SiO$_{2}$(101) (α-cristobalite, 4.9 Cl nm⁻²), surface O atom (bonded to 2 Si; 1.9 Å below the surface's top heavy atom; one of 4 alike) by r2SCAN ΔSCF on r2SCAN+rVV10 geometries (remark: its lab check passed, but had no case like this) -> O 1s ionization potential (IP, relative to vacuum, aligned to one experimental line) 538.50 eV, oxygen 1s core-electron binding energy shift (ΔCEBE) from the same level in the substrate 0.04 eV, initial-state part of BE(O 1s) − BE(substrate O 1s) -0.07 eV, O 1s XPS shift due to final-state effects, measured from the substrate's own peak 0.11 eV